First-principles data

rev-vdW-DF2 gives the transition state for diffusion of O into the Si-terminated C54-TiSi2(111) surface (axes a < b < c, the most weakly bound atom of an adsorbed layer of 10.3 O atoms/nm² (7 per cell), with the others left on the surface, between its most stable site up to 2.15 Å deep and that 2.15 to 4.3 Å deep) (remark: the clean surface is partly reconstructed) a vertical position of O above the clean surface's outermost atoms of -3.97 Å, a distance between O and the closest Si atom of 1.73 Å, a distance between O and the closest Ti atom of 1.98 Å, a minimum separation between this O and the remaining O adatoms of 4.42 Å and an AIM atomic charge q_O of -1.62 e.
r²SCAN molecular dynamics predicts that a primary knock-on nitrogen atom in aluminium nitride [No. 186] (wurtzite, coordinated by 4 Al, 192-atom supercell at 0 K, recoil direction about 3° from [11-20] and 38° from the direction to a bonded neighbor, impact parameter 0.2 Å with the N atom 3.1 Å ahead) has a maximum kinetic energy of any atom other than the PKA at a recoil energy of 11.9 eV of 1.9 eV, a maximum kinetic energy of any atom other than the PKA at a recoil energy of 14.3 eV of 2.1 eV, a maximum kinetic energy of any atom other than the PKA at a recoil energy of 17.2 eV of 2.4 eV, a maximum kinetic energy of any atom other than the PKA at a recoil energy of 18.8 eV of 2.6 eV and a maximum kinetic energy of any atom other than the PKA at a recoil energy of 20.6 eV of 2.7 eV.
LAK on r²SCAN geometries gives an In atom (bonded to 5 O at 2.11 to 2.22 Å) in amorphous InGaZnO_x (In/Ga/Zn molar ratio 2/1/1) (undefected host, quenched structure no. 5) (remark: such values missed their lab check, which had only other elements; a learned potential made the glass) a QCC C_Q for In-115 of -154 MHz.
LAK on r²SCAN geometries gives a Ga atom (bonded to 6 O; 3.74 Å from the defect) at interstitial H (charge -1; as H on metal; nearest metals Ga at 1.7 Å, In at 2.0 Å, Ga at 3.1 Å, Ga at 3.2 Å and Ga at 3.2 Å) in amorphous In-Ga oxide (In:Ga = 1:5) (remark: such values missed their lab check; a learned potential made the glass; usually not the lowest form at this charge; includes a lasting rearrangement of the glass) a ⁷¹Ga NMR quadrupolar coupling parameter C_Q of -8.2 MHz.